Calculated properties

crystal & space group & expt. & method & E$_{f}$ [eV/atom] \\
\hline
La2GaOBrF & Cmcm & - & r2SCAN+rVV10 & -2.79 \\
Ir$_{3}$Na$_{2}$O$_{8}$ & C2/m & - & r2SCAN & -1.09 \\
skippenite (Bi$_{2}$Se$_{2}$Te) & - & formation enthalpy -128 kJ/mol & r2SCAN+D4 & -0.35 \\
CsRaBiTeO6 & P42/mmc & - & PBEsol & -1.66 \\